Task: estimate the r²SCAN result for N₅Ti₃Y (space group Cm, No. 8).
Answer: magnetic moment 0.00 μB per atom

Q: What does r²SCAN give for La₅OPbSi₂ (space group I4/mcm, No. 140)?
A: The volume is 28.8 Å³ per atom.

Q: What does r²SCAN give for B₂BeO₄ (space group Pmn2₁, No. 31)?
A: The volume is 7.0 Å³ per atom.

Q: What does the RPA on a reaction (on r2SCAN's orbitals) give for vanadyl arsenate (space group Pnma, No. 62) (reaction: release_O2)?
A: The energy to give off O2 by the RPA is 2.90 eV per molecule.